Task: estimate the DFT (r2SCAN) result for CaPdUO6 (P-31c).
Answer: distance between the nearest palladium and oxygen atoms 2.01 Å, distance between the nearest uranium and oxygen atoms 2.08 Å and distance between the nearest calcium and oxygen atoms 2.37 Å

Q: What does DFT (r2SCAN) give for recoil-free γ-ray resonance absorption by neptunium-237 in tetragonal neptunium beryllium silicide NpBe₂Si₂ (P4/nmm, no. 129)?
A: The δ(Np) relative to NpAl₂ is 13 mm/s.

Q: What does r2SCAN+rVV10 give for triclinic C₈H₂₀N₂O₄ (P-1, no. 2)?
A: The bulk modulus divided by modulus of rigidity is 2.60, the longitudinal sound velocity is 4.14 km s⁻¹, the shear wave velocity is 2.09 km s⁻¹, the average speed of sound is 2.34 km s⁻¹, the Debye temperature T_D is 349 K and the κ_min is 1.2 W/(m·K).

Q: What does r2SCAN+SOC give for stannite SnCdAg₂S₄?
A: The r2SCAN band gap with spin-orbit coupling is 0.62 eV.

Q: What does DFT (r2SCAN) give for ZnAs2O4 (P42/mbc)?
A: The electron density-of-states effective mass is 1.0 mₑ, the N_c at 300 K is 2.6e+19 cm⁻³, the ΔE to next CB is 0.25 eV, the effective mass of holes is 1.9 mₑ, the hole DOS mass m_dh is 3.8 mₑ and the effective valence band density of states (300 K) is 1.9e+20 cm⁻³.

Task: estimate the r2SCAN+rVV10 shifted to the HSE06 gap result for rhombohedral Ra-Th-Bi compound RaThBi₂ (R-3m, no. 166).
Answer: refractive index at 589 nm (E ⊥ c) 3.72 and index of refraction for c-polarized light (589 nm) 3.29

Task: estimate the r2SCAN shifted to the HSE06 gap result for tetragonal Cu₂EuBaTe₂F₂ (P4mm, no. 99).
Answer: refractive index n (λ → ∞) 2.44, high-frequency dielectric constant 5.96, real refractive index (589 nm) 2.63, optical anisotropy Δn in the long-wavelength limit 0.133, birefringence (λ = 589 nm) 0.182 and photon energy at which the direct absorption coefficient reaches 1 μm⁻¹ 2.65 eV

Task: estimate the r2SCAN+rVV10 result for Rb2HgCdSb2 (P-6m2) (remark: metallic, and in good metals electrons carry most of the heat).
Answer: bulk modulus divided by modulus of rigidity 1.55, longitudinal sound velocity 2.92 km s⁻¹, shear wave velocity 1.72 km s⁻¹, average speed of sound 1.91 km s⁻¹, Debye temperature T_D 172 K and κ_min 0.32 W/(m·K)